Relaxed structures from a DFT study of a free-standing (-111) film of 6 cation layers cut from monoclinic (P21/c) ZrO2; with 2 H2O taken up on each face, doped with 1 Si for Zr per 44 Å² cell

They can include metastable forms, forms that only their symmetry keeps from distorting, and reference structures, such as a clean host or a free molecule. Many lattices were held, and may come from another functional. Learned potentials proposed many of the starting structures, and made any amorphous part.

A film (8 H, 52 O, 1 Si and 23 Zr atoms), relaxed in r2SCAN+rVV10:
84
Lattice="6.7597 0 0 3.2553 6.5656 0 0 0 35.1" pbc="T T F"
H 1.561 0.968 6.997
H 5.021 0.308 7.123
H 3.828 1.321 7.191
O 4.834 1.252 7.225
O 2.224 1.398 7.546
H 1.751 3.511 7.792
O 8.551 4.387 8.217
O 5.585 3.69 8.787
O 0.181 0.146 8.925
Zr 3.658 4.588 9.329
Zr 5.427 1.648 9.429
O 4.035 0.026 9.541
O 3.458 2.547 9.515
Zr 2.087 0.979 9.606
Zr 7.09 4.6 9.9
O 7.389 2.399 10.221
O 5.169 5.545 10.486
O 9.08 4.755 10.81
O 5.222 1.879 11.473
O 2.371 1.21 11.87
O 6.908 4.348 12.039
Zr 7.156 2.116 12.374
O 0.202 0.088 12.618
Zr 5.407 5.765 12.669
Zr 8.893 5.081 12.833
O 4.093 4.169 12.862
Zr 3.899 2.146 13.056
O 7.39 6.49 13.422
O 1.903 3.076 13.596
O 5.846 2.322 13.958
O 5.212 6.087 14.685
O 9.152 5.329 15.05
O 3.667 1.912 15.212
Zr 7.164 6.259 15.57
Zr 2.163 3.314 15.828
O 6.969 4.227 15.766
O 7.599 1.743 16.047
Zr 5.653 2.647 15.978
Zr 3.894 6.283 16.259
O 4.153 4.058 16.597
O 5.414 0.643 16.776
O 5.852 6.467 17.147
O 1.972 3.625 17.841
O 5.912 2.879 18.227
O 3.672 6.052 18.4
Zr 3.922 3.821 18.741
Zr 5.675 0.886 19.032
O 3.733 1.797 19.003
Zr 2.413 0.204 19.156
O 7.609 5.876 19.19
Zr 7.416 3.855 19.421
O 0.915 1.616 19.793
O 5.432 4.774 19.927
O 2.597 4.084 20.293
O 5.517 1.123 21.077
O 2.666 0.41 21.4
O 7.188 3.592 21.553
Zr 0.704 1.361 21.897
O 4.357 3.388 22.231
Zr 5.685 4.965 22.204
Zr 2.425 4.306 22.329
O 3.759 5.933 22.257
Zr 4.125 1.396 22.613
O 7.702 5.72 22.97
O 2.181 2.317 23.052
O 6.094 1.798 23.594
O 5.507 5.052 24.223
O 2.832 4.408 24.472
O 3.758 1.025 24.645
Si 6.598 2.067 25.115
Zr 7.486 5.527 25.094
O 1.069 1.008 25.308
O 7.456 3.429 25.33
Zr 2.669 2.491 25.504
Zr 4.099 5.535 25.673
O 8.966 6.148 26.265
O 5.555 2.045 26.355
H 5.449 1.063 26.579
O 6.016 5.697 26.652
O 3.805 3.838 26.822
H 4.597 3.334 27.088
H 6.055 6.545 27.169
O 2.544 1.638 27.355
H 2.886 2.133 28.103

A film (8 H, 52 O, 1 Si and 23 Zr atoms), relaxed in r2SCAN+rVV10:
84
Lattice="6.7597 0 0 3.2553 6.5656 0 0 0 34.9" pbc="T T F"
H 1.613 0.906 7.007
H 5.072 0.257 7.147
O 4.881 1.201 7.244
H 3.874 1.265 7.207
O 2.274 1.336 7.557
H 1.789 3.484 7.799
O 8.593 4.356 8.229
O 5.629 3.652 8.8
O 0.223 0.107 8.945
Zr 3.701 4.549 9.343
Zr 5.469 1.61 9.444
O 3.499 2.506 9.521
Zr 2.13 0.937 9.619
O 7.335 6.553 9.565
Zr 7.133 4.56 9.915
O 7.433 2.361 10.233
O 5.212 5.503 10.5
O 2.365 4.71 10.825
O 5.265 1.846 11.485
O 2.415 1.172 11.882
O 6.951 4.309 12.053
Zr 7.201 2.079 12.386
O 0.245 0.05 12.627
Zr 5.45 5.727 12.683
Zr 8.937 5.046 12.846
O 4.137 4.132 12.881
Zr 3.941 2.107 13.067
O 7.432 6.453 13.433
O 1.946 3.038 13.607
O 5.89 2.278 13.97
O 5.253 6.056 14.696
O 9.193 5.293 15.059
O 3.709 1.875 15.222
Zr 7.205 6.221 15.582
Zr 2.205 3.277 15.832
O 7.009 4.189 15.769
Zr 5.694 2.608 15.986
O 0.882 1.708 16.061
Zr 3.934 6.247 16.27
O 4.194 4.022 16.599
O 5.455 0.605 16.783
O 5.891 6.424 17.159
O 2.014 3.595 17.845
O 5.947 2.848 18.232
O 3.709 6.014 18.408
Zr 3.964 3.786 18.739
Zr 5.711 0.849 19.045
O 3.769 1.762 18.998
Zr 2.446 0.178 19.167
O 7.644 5.839 19.208
Zr 7.454 3.816 19.418
O 0.948 1.583 19.794
O 5.463 4.741 19.94
O 2.643 4.04 20.298
O 5.546 1.09 21.079
O 2.7 0.382 21.409
O 7.219 3.561 21.538
Zr 0.727 1.338 21.92
Zr 5.727 4.935 22.179
O 4.403 3.367 22.291
Zr 2.463 4.271 22.319
O 3.799 5.895 22.275
Zr 4.157 1.365 22.638
O 2.209 2.317 23.044
O 7.728 5.654 22.972
O 6.161 1.69 23.587
O 5.564 5.088 24.224
O 2.798 4.422 24.529
O 3.681 0.945 24.596
Zr 7.528 5.466 25.064
Si 6.446 1.799 25.212
O 7.417 3.293 25.419
O 1.189 1.033 25.472
Zr 2.688 2.482 25.55
Zr 4.153 5.581 25.599
O 5.833 0.166 25.715
O 5.126 2.597 25.985
H 5.498 3.348 26.47
O 6.046 5.599 26.679
O 3.221 4.243 26.953
H 6.11 6.503 27.125
O 2.88 1.55 27.4
H 3.723 1.734 27.825
H 3.305 4.076 27.893

A film (8 H, 52 O, 1 Si and 23 Zr atoms), relaxed in r2SCAN+rVV10:
84
Lattice="6.7597 0 0 3.2553 6.5656 0 0 0 35" pbc="T T F"
H 1.502 0.922 6.998
H 4.962 0.276 7.132
O 4.771 1.219 7.229
H 3.764 1.283 7.194
O 2.164 1.353 7.547
H 8.44 3.498 7.789
O 8.484 4.37 8.219
O 5.519 3.668 8.79
O 0.114 0.123 8.933
Zr 3.592 4.564 9.332
Zr 5.362 1.626 9.431
O 3.391 2.522 9.51
O 3.972 0.003 9.551
Zr 2.022 0.954 9.609
Zr 7.024 4.576 9.904
O 7.324 2.377 10.222
O 5.103 5.52 10.49
O 9.016 4.725 10.814
O 5.155 1.864 11.473
O 2.305 1.189 11.871
O 6.841 4.326 12.043
Zr 7.09 2.095 12.376
O 0.134 0.067 12.613
Zr 5.339 5.744 12.672
Zr 8.825 5.062 12.835
O 4.027 4.15 12.872
Zr 3.832 2.125 13.055
O 7.322 6.471 13.421
O 1.836 3.055 13.596
O 5.78 2.293 13.96
O 5.143 6.078 14.686
O 9.084 5.314 15.049
O 3.6 1.893 15.213
Zr 7.096 6.242 15.571
Zr 2.094 3.298 15.821
O 6.899 4.208 15.752
Zr 5.585 2.629 15.977
O 7.533 1.727 16.055
Zr 3.826 6.266 16.261
O 4.084 4.042 16.589
O 5.347 0.623 16.777
O 5.786 6.436 17.151
O 1.901 3.624 17.832
O 5.843 2.867 18.222
O 3.604 6.035 18.402
Zr 3.854 3.807 18.732
Zr 5.606 0.872 19.035
O 3.663 1.78 18.98
Zr 2.342 0.195 19.16
O 7.542 5.864 19.216
Zr 7.352 3.834 19.416
O 0.841 1.604 19.788
O 5.365 4.756 19.929
O 2.532 4.048 20.283
O 5.446 1.139 21.078
O 2.586 0.424 21.394
O 7.121 3.568 21.553
Zr 7.391 1.356 21.909
Zr 5.612 4.958 22.17
O 3.689 5.918 22.208
O 4.281 3.385 22.266
Zr 2.35 4.304 22.32
Zr 4.061 1.381 22.625
O 7.597 5.717 22.911
O 2.124 2.309 23.084
O 6.016 1.751 23.612
O 5.473 5.009 24.209
O 2.639 4.54 24.442
O 3.737 0.981 24.666
Zr 7.41 5.477 25.038
Si 6.533 1.972 25.147
O 0.975 0.891 25.29
O 7.359 3.372 25.299
Zr 2.57 2.475 25.46
Zr 4.108 5.384 25.711
O 5.63 1.864 26.478
O 3.899 3.591 26.512
O 8.906 5.934 26.475
O 6.005 5.695 26.64
H 4.982 2.622 26.666
H 5.538 0.276 26.846
H 2.736 0.027 27.091
O 2.392 1.619 27.315
H 2.883 2.079 28.002

A film (8 H, 52 O, 1 Si and 23 Zr atoms), relaxed in r2SCAN+rVV10:
84
Lattice="6.7597 0 0 3.2553 6.5656 0 0 0 35" pbc="T T F"
H 1.491 1.056 7.005
H 4.947 0.381 7.124
O 4.766 1.326 7.229
H 3.761 1.4 7.198
O 2.154 1.482 7.557
H 8.452 3.564 7.805
O 8.489 4.442 8.226
O 5.52 3.748 8.798
O 0.117 0.209 8.933
Zr 3.594 4.649 9.338
Zr 5.362 1.708 9.439
O 3.966 0.087 9.533
O 3.394 2.61 9.537
Zr 2.022 1.04 9.614
Zr 7.027 4.662 9.905
O 7.325 2.461 10.233
O 5.105 5.606 10.493
O 9.012 4.833 10.816
O 5.16 1.916 11.481
O 2.306 1.262 11.879
O 6.845 4.406 12.045
Zr 7.092 2.172 12.382
O 0.142 0.148 12.656
Zr 5.343 5.818 12.677
O 4.023 4.222 12.84
Zr 8.83 5.136 12.843
Zr 3.832 2.205 13.061
O 7.326 6.544 13.439
O 1.838 3.134 13.605
O 5.776 2.405 13.956
O 5.152 6.087 14.699
O 9.091 5.362 15.065
O 3.604 1.968 15.214
Zr 7.097 6.303 15.58
Zr 2.092 3.359 15.849
O 6.906 4.277 15.821
O 7.527 1.783 15.995
Zr 5.589 2.685 15.979
Zr 3.835 6.333 16.266
O 4.085 4.089 16.635
O 5.353 0.684 16.775
O 2.529 0.023 17.14
O 1.89 3.622 17.88
O 5.878 2.857 18.21
O 3.607 6.102 18.397
Zr 3.867 3.836 18.748
Zr 5.641 0.911 19.034
O 3.713 1.842 19.131
O 7.56 5.907 19.134
Zr 2.357 0.214 19.174
Zr 7.311 3.908 19.432
O 5.394 4.785 19.754
O 0.851 1.656 19.863
O 2.5 4.196 20.343
O 5.57 0.936 21.142
O 2.588 0.423 21.353
O 7.067 3.624 21.697
Zr 0.77 1.219 21.969
O 4.364 3.358 22.126
Zr 2.471 4.394 22.321
Zr 4.042 1.134 22.518
Si 5.818 3.628 22.753
O 3.732 6.01 22.91
O 2.224 2.332 23.049
O 7.889 5.798 23.05
O 6.066 2.141 23.476
O 5.774 4.738 23.923
O 2.606 4.346 24.508
O 3.942 1.026 24.683
O 1.084 0.966 25.129
Zr 7.559 5.411 25.081
Zr 4.176 5.55 25.079
Zr 2.512 2.458 25.36
Zr 5.893 1.888 25.603
O 7.376 3.428 25.708
O 4.408 3.265 25.965
O 9.096 6.37 26.044
O 5.88 5.717 26.409
H 2.592 0.017 26.879
O 2.364 1.738 27.361
H 7.528 1.84 27.774
O 6.526 1.986 27.806
H 3.004 2.073 27.995
H 6.442 2.93 27.994

A film (8 H, 52 O, 1 Si and 23 Zr atoms), relaxed in r2SCAN+rVV10:
84
Lattice="6.7597 0 0 3.2553 6.5656 0 0 0 35.3" pbc="T T F"
H 1.498 1.068 6.978
H 4.954 0.391 7.096
O 4.773 1.336 7.202
H 3.768 1.41 7.171
O 2.161 1.493 7.53
H 8.46 3.573 7.776
O 8.496 4.452 8.196
O 5.528 3.759 8.767
O 0.125 0.22 8.903
Zr 3.601 4.66 9.308
Zr 5.371 1.719 9.41
O 3.974 0.098 9.505
O 3.402 2.621 9.508
Zr 2.03 1.051 9.586
Zr 7.035 4.672 9.875
O 7.333 2.471 10.204
O 5.112 5.617 10.463
O 9.019 4.843 10.786
O 5.168 1.927 11.453
O 2.314 1.273 11.85
O 6.852 4.417 12.015
Zr 7.099 2.182 12.353
O 0.149 0.157 12.626
Zr 5.351 5.829 12.648
O 4.03 4.232 12.812
Zr 8.837 5.145 12.813
Zr 3.84 2.215 13.034
O 7.332 6.554 13.41
O 1.844 3.144 13.577
O 5.783 2.414 13.928
O 5.158 6.1 14.671
O 9.097 5.373 15.037
O 3.61 1.979 15.186
Zr 7.103 6.314 15.554
Zr 2.098 3.37 15.82
O 6.912 4.288 15.791
O 7.533 1.794 15.969
Zr 5.596 2.695 15.952
Zr 3.84 6.345 16.24
O 4.091 4.1 16.607
O 5.359 0.694 16.748
O 2.534 0.03 17.115
O 1.894 3.636 17.852
O 5.884 2.866 18.184
O 3.612 6.115 18.372
Zr 3.872 3.848 18.718
Zr 5.644 0.922 19.016
Zr 2.362 0.226 19.15
O 3.715 1.854 19.099
O 7.565 5.919 19.114
Zr 7.315 3.918 19.403
O 5.399 4.795 19.727
O 0.856 1.666 19.842
O 2.504 4.206 20.314
O 5.567 0.97 21.121
O 2.595 0.434 21.332
O 7.073 3.634 21.669
Zr 0.774 1.234 21.948
O 4.367 3.373 22.098
Zr 2.469 4.39 22.29
Zr 4.037 1.161 22.503
Si 5.823 3.641 22.723
O 3.733 6.013 22.876
O 2.229 2.347 23.012
O 7.908 5.828 23.021
O 6.063 2.16 23.461
O 5.795 4.77 23.868
O 2.595 4.344 24.486
O 3.925 1.035 24.7
Zr 7.576 5.437 25.031
Zr 4.166 5.575 25.006
O 1.11 0.987 25.07
Zr 2.518 2.473 25.415
Zr 5.92 1.906 25.602
O 7.376 3.459 25.729
O 4.459 3.318 25.921
O 9.122 6.379 25.979
O 5.86 5.682 26.399
H 5.818 4.815 26.83
O 2.297 1.918 27.415
H 2.549 0.99 27.533
H 7.604 1.889 27.722
O 6.554 1.839 27.771
H 6.272 2.575 28.322

A film (8 H, 52 O, 1 Si and 23 Zr atoms), relaxed in r2SCAN+rVV10:
84
Lattice="6.7597 0 0 3.2553 6.5656 0 0 0 34.9" pbc="T T F"
H 1.476 0.979 6.998
H 4.934 0.316 7.131
H 3.742 1.33 7.196
O 4.748 1.261 7.231
O 2.138 1.407 7.549
H 8.423 3.523 7.796
O 8.464 4.398 8.222
O 5.497 3.699 8.794
O 0.093 0.157 8.933
Zr 3.57 4.598 9.337
Zr 5.339 1.658 9.435
O 3.946 0.036 9.541
O 3.369 2.557 9.522
Zr 2 0.987 9.608
Zr 7.003 4.611 9.905
O 7.303 2.41 10.227
O 5.082 5.555 10.491
O 8.991 4.773 10.816
O 5.136 1.878 11.477
O 2.285 1.214 11.873
O 6.821 4.358 12.043
Zr 7.07 2.124 12.376
O 0.118 0.098 12.642
Zr 5.321 5.772 12.674
Zr 8.807 5.088 12.842
O 4.004 4.176 12.854
Zr 3.808 2.155 13.059
O 7.303 6.497 13.434
O 1.816 3.083 13.596
O 5.755 2.348 13.955
O 5.131 6.068 14.697
O 9.068 5.326 15.062
O 3.582 1.919 15.215
Zr 7.077 6.261 15.584
Zr 2.075 3.317 15.843
O 6.883 4.234 15.791
O 7.507 1.741 16.017
Zr 5.572 2.651 15.969
Zr 3.821 6.287 16.264
O 4.071 4.054 16.614
O 5.336 0.65 16.767
O 5.761 6.501 17.16
O 1.881 3.58 17.849
O 5.83 2.865 18.244
O 3.605 6.055 18.415
Zr 3.818 3.783 18.737
Zr 5.609 0.864 18.998
O 3.664 1.774 19.085
O 7.514 5.846 19.099
Zr 2.342 0.183 19.202
Zr 7.291 3.865 19.468
O 0.924 1.651 19.885
O 5.285 4.74 19.994
O 2.467 4.049 20.256
O 5.53 1.048 20.995
O 2.721 0.089 21.465
O 6.972 3.993 21.623
Zr 0.691 1.227 21.953
Si 5.439 4.868 21.97
O 4.422 3.457 22.138
O 3.87 5.777 22.057
Zr 2.365 4.335 22.241
Zr 4.184 1.351 22.506
O 2.227 2.299 22.87
O 8.096 5.938 23.004
O 6.126 1.762 23.389
O 5.653 5.159 23.723
O 2.736 4.374 24.372
O 3.977 1.107 24.648
Zr 7.604 5.445 24.91
O 1.205 0.907 25.131
Zr 2.546 2.484 25.298
Zr 4.302 5.425 25.271
Zr 5.968 1.852 25.41
O 7.388 3.444 25.401
O 4.489 3.343 25.919
O 9.142 6.344 25.95
O 6.063 5.69 26.47
H 2.791 0.011 26.884
O 2.431 1.918 27.308
O 6.558 2.106 27.649
H 7.555 2.004 27.689
H 6.407 3.054 27.77
H 3.081 2.304 27.902

A film (8 H, 52 O, 1 Si and 23 Zr atoms), relaxed in r2SCAN+rVV10:
84
Lattice="6.7597 0 0 3.2553 6.5656 0 0 0 34.8" pbc="T T F"
H 1.482 1.054 7.008
H 4.937 0.374 7.127
O 4.757 1.318 7.235
H 3.752 1.393 7.203
O 2.144 1.478 7.561
H 8.443 3.552 7.806
O 8.48 4.431 8.227
O 5.512 3.738 8.796
O 0.109 0.201 8.933
Zr 3.585 4.64 9.337
Zr 5.354 1.699 9.443
O 3.956 0.078 9.535
O 3.386 2.602 9.543
Zr 2.013 1.032 9.617
Zr 7.019 4.651 9.904
O 7.316 2.451 10.237
O 5.096 5.597 10.49
O 9.002 4.826 10.813
O 5.153 1.904 11.487
O 2.296 1.253 11.882
O 6.837 4.395 12.044
Zr 7.081 2.163 12.389
O 0.132 0.138 12.662
Zr 5.334 5.807 12.671
O 4.012 4.21 12.828
Zr 8.823 5.121 12.84
Zr 3.823 2.196 13.065
O 7.319 6.532 13.435
O 1.829 3.121 13.613
O 5.768 2.406 13.967
O 5.145 6.059 14.691
O 9.082 5.341 15.061
O 3.59 1.955 15.212
Zr 7.093 6.287 15.567
Zr 2.092 3.339 15.865
O 6.914 4.265 15.853
O 7.519 1.774 16.031
Zr 5.574 2.686 15.994
Zr 3.82 6.309 16.256
O 4.071 4.074 16.643
O 5.342 0.681 16.75
O 5.767 6.565 17.113
O 1.94 3.583 17.92
O 5.813 2.897 18.243
O 3.586 6.036 18.371
Zr 3.834 3.828 18.798
Zr 5.614 0.876 19.004
Zr 2.349 0.23 19.118
O 3.667 1.83 19.075
O 7.532 5.862 19.09
Zr 7.335 3.852 19.442
O 0.872 1.595 19.729
O 5.339 4.829 19.873
O 2.43 4.164 20.583
O 5.439 1.044 20.993
O 2.669 0.368 21.359
O 6.802 3.359 21.365
Zr 7.433 1.406 21.872
Zr 5.719 4.925 22.029
O 3.711 5.903 22.143
O 4.137 3.508 22.232
Si 2.699 4.58 22.265
Zr 4.123 1.462 22.47
O 7.888 5.34 22.654
O 2.151 2.219 23.044
O 6.042 1.737 23.4
O 5.635 5.185 24.019
O 2.771 4.455 24.146
O 3.968 0.933 24.551
Zr 7.597 5.312 24.837
O 1.116 0.833 25.23
Zr 2.502 2.406 25.159
Zr 5.924 1.728 25.415
O 7.4 3.375 25.366
Zr 4.242 5.373 25.468
O 4.398 3.231 25.856
O 9.062 6.217 26.001
O 6.076 5.576 26.557
H 6.111 6.466 26.963
O 2.409 1.833 27.22
H 7.592 1.966 27.601
O 6.582 2.081 27.605
H 6.45 3.03 27.734
H 3.057 2.256 27.792

A film (8 H, 52 O, 1 Si and 23 Zr atoms), relaxed in r2SCAN+rVV10:
84
Lattice="6.7597 0 0 3.2553 6.5656 0 0 0 34.7" pbc="T T F"
H 1.48 1.04 6.982
H 4.934 0.353 7.098
O 4.756 1.297 7.209
H 3.751 1.375 7.178
O 2.142 1.464 7.536
H 8.446 3.52 7.783
O 8.481 4.401 8.201
O 5.511 3.71 8.771
O 0.11 0.175 8.904
Zr 3.585 4.614 9.31
Zr 5.354 1.671 9.417
O 3.955 0.051 9.504
O 3.387 2.575 9.521
Zr 2.014 1.006 9.591
Zr 7.018 4.625 9.877
O 7.316 2.424 10.212
O 5.096 5.571 10.464
O 9.002 4.806 10.785
O 5.154 1.872 11.461
O 2.296 1.225 11.856
O 6.838 4.369 12.017
Zr 7.081 2.136 12.364
O 0.134 0.111 12.643
Zr 5.335 5.781 12.645
O 4.012 4.183 12.797
Zr 8.824 5.092 12.812
Zr 3.824 2.168 13.039
O 7.321 6.505 13.408
O 1.83 3.095 13.585
O 5.767 2.386 13.941
O 5.151 6.025 14.667
O 9.081 5.316 15.034
O 3.592 1.925 15.183
Zr 7.097 6.26 15.539
Zr 2.095 3.311 15.84
O 6.918 4.241 15.837
O 7.518 1.745 15.998
Zr 5.575 2.664 15.97
Zr 3.82 6.28 16.225
O 4.074 4.047 16.613
O 5.34 0.657 16.728
O 5.771 6.551 17.089
O 1.949 3.533 17.891
O 5.814 2.87 18.223
O 3.585 6.006 18.331
Zr 3.831 3.806 18.791
Zr 5.625 0.849 18.969
Zr 2.355 0.208 19.084
O 3.681 1.8 19.093
O 7.539 5.84 19.081
Zr 7.345 3.824 19.419
O 0.869 1.543 19.712
O 5.342 4.832 19.849
O 2.459 4.095 20.524
O 5.458 0.985 20.976
O 6.773 3.316 21.298
O 2.633 0.378 21.416
Zr 7.41 1.346 21.853
Zr 5.728 4.907 22.012
O 3.67 5.813 22.138
O 4.221 3.49 22.215
Si 2.667 4.385 22.268
Zr 4.134 1.483 22.392
O 7.883 5.247 22.652
O 2.138 2.565 22.821
O 6.045 1.744 23.357
O 5.651 5.193 24.008
O 2.805 4.481 24.217
O 3.916 0.99 24.441
Zr 7.614 5.358 24.8
O 1.16 0.899 25.077
Zr 2.534 2.481 25.111
O 7.415 3.423 25.343
Zr 5.938 1.809 25.363
Zr 4.265 5.456 25.427
O 4.439 3.26 25.833
O 9.072 6.336 25.945
O 6.093 5.646 26.531
H 6.141 6.535 26.935
O 2.429 1.904 27.153
H 7.615 2.021 27.559
O 6.608 2.118 27.569
H 3.089 2.317 27.718
H 6.464 3.066 27.7

A film (8 H, 52 O, 1 Si and 23 Zr atoms), relaxed in r2SCAN+rVV10:
84
Lattice="6.7597 0 0 3.2553 6.5656 0 0 0 35" pbc="T T F"
H 1.381 1.247 7.023
H 4.829 0.525 7.131
H 3.658 1.556 7.221
O 4.661 1.47 7.25
O 2.044 1.655 7.588
H 8.36 3.632 7.837
O 8.387 4.516 8.253
O 5.409 3.827 8.825
O 6.77 0.322 8.933
Zr 3.482 4.748 9.365
O 3.843 0.192 9.507
Zr 5.255 1.799 9.473
Zr 1.912 1.137 9.631
O 3.29 2.716 9.633
Zr 6.909 4.769 9.919
O 7.216 2.55 10.28
O 4.993 5.717 10.49
O 8.879 5.012 10.811
O 5.082 1.935 11.541
O 2.178 1.322 11.897
O 6.718 4.482 12.035
Zr 6.982 2.254 12.401
O 3.9 4.285 12.724
Zr 5.238 5.875 12.724
O 6.808 0.262 12.799
Zr 8.732 5.217 12.843
Zr 3.68 2.28 13.047
O 4.018 0.027 13.44
O 1.698 3.242 13.553
O 5.593 2.669 14.092
O 5.068 6.026 14.717
O 3.216 1.828 15.01
O 9.155 5.302 15.085
Zr 7.081 6.456 15.606
Si 5.871 3.096 15.668
Zr 2.126 3.338 15.801
O 6.906 4.362 15.782
O 7.159 1.991 15.946
Zr 3.757 6.475 16.231
O 4.471 3.599 16.426
O 5.301 0.538 16.833
O 2.442 0.219 17.08
O 2.09 3.492 17.773
O 3.692 5.868 18.255
O 5.976 2.749 18.4
Zr 4.046 3.634 18.685
Zr 5.689 0.757 19.003
O 3.768 1.666 19.073
O 7.591 5.718 19.075
Zr 2.419 0.093 19.151
Zr 7.487 3.718 19.411
O 0.946 1.431 19.782
O 5.44 4.686 19.931
O 2.682 3.932 20.252
O 5.538 0.942 21.047
O 2.709 0.289 21.396
O 7.248 3.452 21.515
Zr 0.714 1.207 21.932
Zr 5.739 4.853 22.145
O 3.795 5.763 22.193
O 4.415 3.264 22.295
Zr 2.477 4.164 22.288
Zr 4.221 1.244 22.603
O 7.724 5.566 22.94
O 2.244 2.168 23.1
O 6.15 1.533 23.503
O 5.564 5.121 24.174
O 2.706 4.368 24.489
O 3.987 0.95 24.744
Zr 7.544 5.31 25.077
O 1.158 0.799 25.426
Zr 2.529 2.372 25.368
Zr 5.949 1.705 25.548
O 7.353 3.324 25.471
Zr 4.216 5.327 25.643
O 4.433 3.198 26.056
O 9.05 6.231 26.184
O 6.077 5.542 26.754
H 6.112 6.423 27.171
O 2.402 1.906 27.421
H 7.556 1.992 27.786
O 6.551 2.07 27.759
H 6.376 3.014 27.872
H 3.065 2.327 27.977

A film (8 H, 52 O, 1 Si and 23 Zr atoms), relaxed in r2SCAN+rVV10:
84
Lattice="6.7597 0 0 3.2553 6.5656 0 0 0 34.8" pbc="T T F"
H 1.462 1.1 6.991
H 4.903 0.404 7.089
O 4.732 1.349 7.207
H 3.727 1.43 7.183
O 2.124 1.515 7.551
H 8.434 3.544 7.812
O 8.464 4.427 8.228
O 5.488 3.744 8.791
O 6.855 0.21 8.913
Zr 3.563 4.648 9.34
Zr 5.336 1.703 9.419
O 3.928 0.083 9.486
Zr 1.998 1.033 9.601
O 3.367 2.611 9.56
Zr 6.994 4.665 9.897
O 7.299 2.458 10.223
O 5.074 5.607 10.491
O 8.975 4.87 10.808
O 5.141 1.851 11.464
O 2.276 1.235 11.868
O 6.81 4.401 12.026
Zr 7.068 2.158 12.354
O 0.129 0.146 12.722
Zr 5.315 5.798 12.697
O 3.983 4.21 12.809
Zr 8.791 5.137 12.842
Zr 3.797 2.185 13.031
O 7.289 6.518 13.458
O 1.803 3.131 13.564
O 5.739 2.464 13.905
O 5.169 5.993 14.749
O 3.558 1.909 15.149
O 9.033 5.336 15.067
Zr 7.049 6.275 15.637
Zr 2.09 3.306 15.798
O 7.502 1.737 15.905
Zr 5.579 2.667 15.906
O 6.905 4.263 15.936
Zr 3.792 6.293 16.266
O 4.098 4.008 16.541
O 5.303 0.738 16.701
O 2.428 0 17.357
O 1.931 3.433 17.8
O 3.233 5.786 18.145
O 5.862 2.841 18.277
Zr 3.887 3.809 18.671
Zr 5.701 0.81 18.907
O 3.645 1.698 18.993
Si 2.628 0.284 19.076
O 7.444 5.958 19.082
Zr 7.372 3.945 19.229
O 1.126 1.135 19.528
O 5.358 5.073 19.665
O 2.533 4.157 20.155
O 5.624 1.068 20.896
O 2.791 0.399 21.238
O 7.161 3.496 21.274
Zr 0.801 1.271 21.707
O 4.41 3.372 21.992
Zr 5.744 4.978 21.954
O 3.824 5.871 22.112
Zr 2.47 4.268 22.161
Zr 4.272 1.372 22.431
O 7.739 5.64 22.77
O 2.266 2.283 22.921
O 6.187 1.658 23.322
O 5.596 5.16 24.001
O 2.729 4.446 24.338
O 4.013 1.042 24.552
Zr 7.565 5.395 24.916
O 1.191 0.878 25.233
Zr 2.558 2.452 25.211
O 7.393 3.411 25.34
Zr 5.983 1.794 25.356
Zr 4.245 5.412 25.465
O 4.46 3.279 25.89
O 9.076 6.326 26.001
O 6.102 5.642 26.575
H 6.127 6.528 26.988
O 2.45 1.932 27.251
H 7.578 2.031 27.622
O 6.578 2.12 27.591
H 6.416 3.067 27.709
H 3.116 2.344 27.809

A film (8 H, 52 O, 1 Si and 23 Zr atoms), relaxed in r2SCAN+rVV10:
84
Lattice="6.7597 0 0 3.2553 6.5656 0 0 0 34.9" pbc="T T F"
H 1.462 1.07 6.998
H 4.901 0.364 7.077
O 4.734 1.309 7.2
H 3.729 1.394 7.181
O 2.126 1.487 7.555
H 8.445 3.488 7.8
O 8.474 4.373 8.212
O 5.497 3.688 8.777
O 0.102 0.164 8.904
Zr 3.573 4.596 9.322
Zr 5.346 1.65 9.414
O 3.933 0.036 9.476
Zr 2.002 0.99 9.606
O 3.377 2.565 9.566
Zr 7.002 4.613 9.882
O 7.302 2.408 10.229
O 5.083 5.555 10.469
O 8.976 4.834 10.783
O 5.149 1.791 11.464
O 2.285 1.176 11.874
O 6.826 4.353 12.02
Zr 7.056 2.1 12.378
O 0.128 0.084 12.709
O 3.985 4.147 12.728
Zr 5.323 5.744 12.674
Zr 8.815 5.07 12.808
Zr 3.836 2.144 13.031
O 7.312 6.471 13.458
O 1.82 3.066 13.557
O 5.737 2.407 13.931
O 5.134 5.859 14.707
O 9.12 5.196 15.072
O 3.598 1.945 15.193
Zr 7.083 6.177 15.568
Zr 2.029 3.214 15.744
O 7.473 1.653 15.826
O 6.885 4.173 15.836
Zr 5.546 2.598 16.04
Zr 3.816 6.244 16.284
O 5.33 0.589 16.692
O 3.992 3.897 17.051
O 5.774 6.526 17.084
O 1.793 3.366 17.79
O 6.047 2.71 18.112
O 3.637 6.197 18.342
Si 3.272 3.405 18.535
O 3.68 1.855 18.836
Zr 5.65 0.879 18.989
Zr 2.312 0.13 19.127
O 7.563 5.854 19.055
Zr 7.242 3.818 19.364
O 0.919 1.624 19.817
O 5.454 4.773 19.912
O 2.704 4.015 19.969
O 5.481 1.181 20.989
O 2.686 0.443 21.336
O 7.28 3.623 21.474
Zr 0.696 1.376 21.887
Zr 5.726 5.001 22.046
O 3.749 5.917 22.039
O 4.373 3.432 22.236
Zr 2.485 4.326 22.169
Zr 4.18 1.398 22.549
O 7.717 5.739 22.85
O 2.226 2.327 23.029
O 6.111 1.7 23.445
O 5.533 5.315 24.079
O 2.683 4.535 24.361
O 3.955 1.11 24.689
Zr 7.521 5.474 24.978
Zr 2.496 2.545 25.288
O 1.129 0.97 25.356
O 7.325 3.493 25.384
Zr 5.919 1.866 25.481
Zr 4.192 5.491 25.551
O 4.399 3.372 25.969
O 9.028 6.379 26.096
O 6.05 5.697 26.664
H 2.833 0.009 27.085
O 2.365 2.095 27.346
O 6.523 2.247 27.683
H 7.531 2.173 27.707
H 6.344 3.191 27.791
H 3.023 2.521 27.902
